{"compound": "orthorhombic zirconium disilicide (ZrSi2)", "space_group": "Cmcm, #63", "system": "bound F–vacancy pair, with the vacancy on the Zr site,, F coordinated to 1 Si, host Si in off-lattice positions", "method": "RPBE on rescaled r2SCAN geometries", "remark": "not checked against measurements", "Eb of interstitial F to the vacancy (no ZPE, Eb > 0 for attraction) [eV]": 1.37, "F–vacancy binding energy (relative to interstitial F, positive for attraction, with r2SCAN ZPE correction) [eV]": 1.37}